Calculated properties

| Compound | Space group | Case | Method | Remark | Result |
|---|---|---|---|---|---|
| Pd₃Se | Cmcm, orthorhombic | bromine-on-selenium substitution, substituted fraction x = 1/8 | r2SCAN-L | doubtful: it includes the strain energy of another functional's geometry | substitution energy 1.11 eV |
| MgLa2Ga2 | P4/mbm | Li substituting for Ga, 1 in 12 | TM | - | density of states N(E) averaged over approximately E_F ± 0.4 eV 1.033 states/eV per atom |
| ScFe₄Ga | F-43m, cubic | neutral iron vacancy, pure-element reservoirs, 24-atom supercell | r2SCAN+rVV10 | doubtful: it includes the strain energy of another functional's geometry | E_f 1.42 eV |
| YRh2As2 | P4/nmm | - | MS1 | doubtful: it includes the strain energy of another functional's geometry | formation enthalpy -0.99 eV per atom |
| IrSnSe | P2₁/c, monoclinic | - | DFT-r2SCAN | - | formation enthalpy -0.46 eV per atom |
| MgTiCu₄ | P4/mmm, tetragonal | neutral copper vacancy (14-fold site), pure-element reservoirs, 24-atom supercell | LAK | doubtful: it includes the strain energy of another functional's geometry | E_f 1.16 eV |
| PdNiIn₂ | Fm-3m, cubic | (110)-oriented surface, film thickness 9.0 Å | DFT-PBEsol | - | work function Φ 4.57 eV |
| zinc-blende ZnS | F-43m, cubic | manganese-on-zinc substitution, substituted fraction x = 1/16 | PBEsol+SOC | - | total spin moment per cell 5 μB; largest on-site spin moment 4.219 μB; largest magnitude of the atomic orbital moment μ_L 0.003 μB |